DFT results

## Sc3CP [Cmcm], (110) slab, 6.6 Å thick film
optPBE-vdW results
work function φ: 3.5 eV

## Pd4Ni, (001) thin film, film thickness ~9 Å, {100}-oriented with respect to the parent cubic axes, Li in place of the outermost Pd
DFT (PBEsol) results
work function φ: 3.0 eV

## NbCoTe2 [Cmce], sheet, 1 layer
HISS results
work function φ: 4.9 eV

## MgHf4N5, (001) thin film, film thickness ~9 Å, {100}-oriented with respect to the parent cubic axes, Ca in place of the outermost Mg
DFT (PBEsol) results
work function φ: 1.7 eV

## RhCu3 [I4/mmm], (100) slab, 7.3 Å thick film
DFT (PBEsol) results
work function φ: 4.9 eV

## LaBr2, two-dimensional (2D) nanosheet
SCAN+rVV10 results
work function φ: 4.1 eV

## RhNi [I41/amd], (100) slab, 3.6 Å thick film
DFT (LDA) results
remark: doubtful
work function φ: 5.5 eV

## BaPd5Ga2 [Immm], (100) surface, 9.9 Å film
hybrid DFT (HSE06) results
work function φ: 3.4 eV

## MgZn2-type GdOs2, (10-10) slab, 4.6 Å thick film
PBEsol+SOC results
work function φ: 3.1 eV

## LaPdAg2In4 [R-3m], (10-10) slab, 5.4 Å thick film
DFT (PBEsol) results
work function φ: 3.9 eV

## Zn3Al [P4/mmm], (110) slab, 11.8 Å thick film
mBEEF results
remark: doubtful
work function φ: 4.6 eV

## PdAu [Pmma], (100) slab, 4.7 Å thick film
DFT (PBEsol) results
work function φ: 5.5 eV

## CoTi2S4 [C2/m], (001) slab, 10.2 Å thick film
HISS results
work function φ: 5.2 eV

## NbW2 [P-3m1], (10-10) slab, 7.8 Å thick film
MS-B86bl results
work function φ: 3.8 eV

## CoAg2Al2 [R3m], (11-20) slab, 4.2 Å thick film
hybrid DFT (HSE06) results
work function φ: 4.4 eV

## Ba6CaMg, (100) thin film, approximately 10 Å in thickness, {110}-oriented in the parent tetragonal frame, yttrium in place of the outermost calcium
hybrid DFT (HSE06) results
work function φ: 2.5 eV